Computed values

| crystal | symmetry | functional | formation energy [eV/atom] |
|---|---|---|---|
| Al$_{5}$GaN$_{6}$ | #156 | PET-MAD-S 1.6 (machine-learned potential) | -1.48 |